Calculated properties

formula	system	functional	remark	segregation energy from a substitutional site in bulk NiSi2 (negative if bound) (most stable site) [eV]
As-for-Si substitution at the Σ11 (113)[1-10] symmetric tilt grain boundary in cubic fluorite-type NiSi2	one solute per 0.72 nm² of boundary area	RPBE	not checked against measurements	-0.45